First-principles data

With r²SCAN, we obtain for interstitial H in TiAl3 (I4/mmm) (another low site, H next to 3 Al and 2 Ti, 1.72 Å from the nearest ideal Al site) (remark: not checked against measurements) a relative energy (above r2SCAN's most stable site, which has H next to 1 Ti and 4 Al; without zero-point energy) of 0.21 eV.
Calculations on the aqueous reaction H2O2 + Zn(OH)(OGa(OH)2(H2O))(H2O)2 → Ga(OH)2(OOH)(H2O) + Zn(OH)2(H2O)2 (undissociated molecules at 1 mol/L in pure water, no explicit solvent) with ωB97M-V/C-PCM//B3LYP-D4 (remark: checked against only a few measurements) yield a Gibbs energy of reaction at 25 °C of 96.6 kJ/mol.
Calculations on substitutional Y on the La site in hexagonal lanthanum oxide (P-3m1) (most stable configuration of each charge state) with HSEsol (remark: not checked against measurements) yield a lowest principal value of the elastic dipole (positive if it expands the crystal) (charge 0) of -6.7 eV, a middle principal value of the elastic dipole (positive if it expands the crystal) (charge 0) of -6.7 eV and a highest principal value of the elastic dipole (positive if it expands the crystal) (charge 0) of -4.5 eV.
Calculations on the aqueous cleavage of the Si-O bond of Si(CH3)2-O in the ring Si(CH3)2O(SiH2O)2 (a cluster model of a low-k organosilicate) by OH⁻ (explicit solvation by 3 further H2O, 1 mol dm⁻³ etchant, by an associative mechanism) with ωB97M-V/SMD//B3LYP-D4 (remark: this method missed its lab check) yield a gas-phase electronic part of the Gibbs energy barrier at 25 °C of -57.1 kJ/mol, a continuum solvation part of the Gibbs energy barrier at 25 °C of 53.3 kJ/mol, a zero-point part of the Gibbs energy barrier at 25 °C of 7.6 kJ/mol, a thermal enthalpy part of the Gibbs energy barrier at 25 °C of -1.1 kJ/mol and an entropic (-TΔS) part of the Gibbs energy barrier at 25 °C of 55.8 kJ/mol.
With ωB97M-V//r²SCAN+rVV10, we obtain for the reaction Hf* + NbF5(g) → [1 Nb in Hf's place, with 1 F adsorbed]* + HfF4(g) at a top Hf atom (originally bonded to 6 O) on bare monoclinic HfO2(-111) (1.31 nm² cell) (remark: not checked against measurements) a reaction energy of the conversion of -0.66 eV.
Calculations on P on N's site in β-Si3N4 (P63/m) (charge -1, spin 1/2, on the N site with 3 Si at a mean 1.74 Å, about C1 symmetry) with r²SCAN on HSE06 geometries (remark: this charge is never the stable one) yield a net spin on all the N atoms of 0.36 electrons, a net spin on all the P atoms of 0.01 electrons and a net spin on all the Si atoms of 0.64 electrons.
With transition-state theory on r²SCAN+rVV10, we obtain for the reaction O-[C10H23Si]* + Ru(EtCp)2 → O-Ru(EtCp)* + [C10H23Si]EtCp (Ru(EtCp)2 = bis(ethylcyclopentadienyl)ruthenium) at a full inhibitor layer of (dimethylamino)dimethyl(octyl)silane (bound by SiMe2(nOct)(NMe2) + H* → SiC10H23* + C2H7N; 0.7 per nm²) on methyl-terminated amorphous SiO2 with residual OH (2.8 Si-CH3 and 1.4 OH per nm²), a model of SiOCH (1.45 nm² slab cell, gas phase at 10 Pa) (remark: not checked against measurements; a higher saddle may lie on the way; from a constrained structure, not a true saddle; one patch of a glass that a learned potential made; the slab may have a lower form; with estimated vibrations) a log10 of the prefactor of the reaction from the adsorbed state in s⁻¹ (250 °C) of 13.2 and a log10 of the rate constant of the reaction from the adsorbed state in s⁻¹ (250 °C) of -21.1.
Calculations on the reaction Al* + F* + H2(g) → AlH* + HF(g) at a top Al atom (originally bonded to 2 O and 2 F) on amorphous Al2O3 (7.2 F nm⁻²) (1.11 nm² surface cell) with HSE06-D3(BJ)//r²SCAN+rVV10 (remark: not checked against measurements; one patch of a glass that a learned potential made; the surface is metastable, as it has a lower form) yield a reaction energy of the ligand's uptake of 1.63 eV.
Calculations on the reaction Mo((CH3)3CN)2(N(CH3)2)2* + O* → Mo(CH3C(CH2)(CH3)N)((CH3)3CN)(N(CH3)2)2* + OH* on Mo(110) precovered with 4.6 O per nm² (1.75 nm² cell) with RPBE//rev-vdW-DF2 (remark: the clean surface's cell may differ in width) yield an energy of the transition state less that on the clean surface, both relative to the gas of 1.73 eV.
Calculations on one HCl molecule in amorphous SiOCN with 11 at.% H (Si40O40N18C10H14 model) (at one cell's bottleneck, in a ring of 8 Si, 1 C, 2 N and 5 O atoms, centred 2.19 Å from the nearest atom of the undisturbed glass, closest contact H to H 2.09 Å) with transition-state theory on r²SCAN+rVV10 (remark: not checked against measurements; the glass is a bond-switching model; for the intact gas, which may also react with the glass; uncertain by an order of magnitude or more; a real film may be far more permeable) yield a log10 of the permeability in mol/(m s Pa) (that cell's, dilute gas, 200 °C) of -20.9 and a log10 of the permeability in mol/(m s Pa) (that cell's, dilute gas, 400 °C) of -19.1.
With optB88-vdW//rev-vdW-DF2, we obtain for the formation of MoO2(NH3)* and Br* from MoO2(NH3)Br* on the Mo/N-terminated β-Mo2N(001) slab (remark: this method puts whole depositions too far uphill) a reaction energy (each species adsorbed separately) of -0.47 eV.
Calculations on the Cs–Tl pair (neutral atoms, isolated) (lowest state identified, negative values mean the thallium end is negative) with scalar-relativistic r²SCAN yield a dipole moment (2.6 Å apart) of -7.50 D, a dipole moment (2.8 Å apart) of -7.98 D and a dipole moment (3 Å apart) of -8.56 D.
Calculations on a complex of substitutional Cl on the C site and a vacancy on the C sublattice in 4H-silicon carbide (4H polytype, charge +2, spin 1/2, on the quasi-cubic site of C and the quasi-cubic site of C, about C1 symmetry, nucleus: C with 4 Si at 1.87 to 2.04 Å, 3.41 Å from the atom with the most spin) with PBEsol on HSE06 geometries yield an isotropic ¹³C hyperfine coupling a of 36.9 MHz, an axial ¹³C hyperfine coupling b (A∥ = a + 2b) of 3.93 MHz and a net spin on the atom (in its Voronoi cell) of 0.045 electrons.
Calculations on Ba on B's site in h-BN (P63/mmc) with DD-RSH-CAM (remark: this method missed its lab check on levels) yield a zero phonon line (electron capture at charge 0) of 3.97 eV, a relaxation energy (electron capture at charge 0) of 0.83 eV, a mean phonon energy (electron capture at charge 0) of 122 meV, a classical barrier to nonradiative capture (electron capture at charge 0) of 2.96 eV, an emission peak if radiative (electron capture at charge 0) of 3.14 eV and an emission width at 300 K (electron capture at charge 0) of 0.76 eV.
With transition-state theory on rev-vdW-DF2//r²SCAN+rVV10, we obtain for the reaction Ru(EtCp)(dmpd) → Ru(dmpd)* + EtCp* (Ru(EtCp)(dmpd) = (2,4-dimethylpentadienyl)(ethylcyclopentadienyl)ruthenium) at a full inhibitor layer of butanethiol (bound by BuSH → C4H9S* + ½ H2; 5.6 per nm²), less one molecule per cell, on clean (100)-oriented TiN surface (1.78 nm² slab cell, gas phase at 10 Pa) (remark: not checked against measurements; from a constrained structure, not a true saddle; its electronic state is in doubt; the reference layer relaxed to a lower form; with estimated vibrations) a log10 of the rate constant of the reaction from the adsorbed state in s⁻¹ (250 °C) of -49.6.
With PBEsol, we obtain for the Cl adatom on the (111) surface of silver (Ag) (Fm-3m) (surface: vicinal (332) (unreconstructed), step: B (close-packed, triangular microfacet), terrace width: 13.2 Å, coverage: 1 Cl/8.6 Å of step, site: mid-terrace hcp hollow, coordination: 3 Ag_terrace) a height above the unrelaxed terrace of 1.93 Å and a shortest Cl-Ag distance of 2.59 Å.
Calculations on a vacancy on the O sublattice in rutile tin dioxide (charge +1, spin 1/2, about C2v symmetry, nucleus: Sn with 6 O at 2.06 to 2.08 Å, 3.76 Å from the atom with the most spin, mean of 2 alike) with r²SCAN on HSE06 geometries yield a net spin on the atom (in its Voronoi cell) of 0.003 electrons.
Calculations on HfO2 with the monoclinic P21/c structure, Sr acceptors on 6.25% of the cation sublattice, O-site vacancies (3.12%) providing charge compensation (in-plane lattice fixed to the polar phase's (001) plane at 0% biaxial strain, most stable orientation of this phase, one Hf30Sr2O62 special quasirandom structure) with PBEsol (remark: not checked against measurements) yield a mean static permittivity (at fixed strain) of 19.3, a static permittivity normal to the film (at fixed strain, with its long axis along the film's normal and its twofold axis in the film's plane) of 16.4, a mean optical permittivity of 4.86, a lowest principal static permittivity (at fixed strain) of 15.8, a middle principal static permittivity (at fixed strain) of 19.4 and a highest principal static permittivity (at fixed strain) of 22.8.
With rev-vdW-DF2, we obtain for the MoSi2(110) surface step HCN(a) → CN(a) + H(a) (tetragonal phase, Mo/Si-terminated) (remark: a much lower path may exist) a C-H distance in the transition state (breaking bond) of 1.61 Å, a magnitude of the transition state's imaginary frequency (rigid slab) of 712 cm-1, a net Bader charge on the adsorbate in the transition state of -1.21 e and a zero-point correction to the forward barrier of -0.18 eV.
Calculations on HCOOH adsorbed on bare amorphous InGaZnO4 (coverage 0.86 per nm², intact) with RPBE-D3//r²SCAN+rVV10 (remark: not checked against measurements; one small patch, and a learned potential made the glass; at best metastable, as a reacted form is lower in r2SCAN+rVV10) yield an adsorption energy (negative if bound) of -1.19 eV.
Calculations on interstitial H in amorphous Ga-Zn oxide (Ga:Zn = 1:1) with HSE06 (relaxed in HSE06) (remark: a learned potential made the glass; not checked against measurements; in r2SCAN it would probably ionise first at some sites) yield a standard deviation over sites of the lowest single-hop barrier (charge -1, H moves among the metals) of 0.43 eV.
Calculations on H at a subsurface interstitial site of Pd(100) (H areal density 1.6 nm⁻², energetically preferred site between 2.15 and 4.3 Å deep) with rev-vdW-DF2 yield a largest displacement of a host atom of 0.06 Å and a strain energy of the host lattice of 0.04 eV.
Calculations on an In atom (bonded to 5 O at 2.07 to 2.30 Å) in amorphous In-Zn oxide (In:Zn = 1:1) (defect-free, quenched sample 4) with r²SCAN (remark: such values missed their lab check, which had only other elements; a learned potential made the glass; the sign means little, as η is near 1) yield a quadrupole coupling C_Q of ¹¹⁵In of -200 MHz and a field-gradient asymmetry η of 0.90.
Calculations on a homonuclear pair of neutral cobalt atoms in isolation (lowest electronic state found, unrestricted calculation) with scalar-relativistic r²SCAN yield an expectation value of S² (1.2 Å apart) of 2.04, an expectation value of S² (1.3 Å apart) of 2.01, an expectation value of S² (1.4 Å apart) of 6.03, an expectation value of S² (1.5 Å apart) of 6.04, an expectation value of S² (1.6 Å apart) of 6.06 and an expectation value of S² (1.8 Å apart) of 12.1.